Simulation summary

DFT-HSE06 gives substitutional Au on the In site ($\mathrm{Au_{In}}$) in c-In$_2$O$_3$ (charge +1, spin 1/2, on the In site with 6 O at a mean 2.18 Å, about Ci symmetry, nucleus: In with 6 O at 2.11 to 2.23 Å, 3.84 Å from the atom with the most spin, mean of 2 alike) (remark: this charge is never the stable one; the isotropic part lacks core polarization) a Fermi contact hyperfine parameter a of ¹¹⁵In of -5.13 MHz and an axial hyperfine parameter b for indium-115 (with A∥ = a + 2b) of 0.56 MHz. DFT-HSE06 gives the O–S complex ($\mathrm{O_{P}}$–$\mathrm{S_{P}}$) in zinc-blende InP (charge +1, spin 1/2, about Cs symmetry, nucleus: In with 1 O at 2.31 Å, 2 P at 2.58 Å and 1 S at 2.72 Å, with the most spin) (remark: this charge is never the stable one; the isotropic part lacks core polarization) a Fermi contact hyperfine parameter a of ¹¹⁵In of 2183 MHz and an axial hyperfine parameter b for indium-115 (with A∥ = a + 2b) of 29.2 MHz.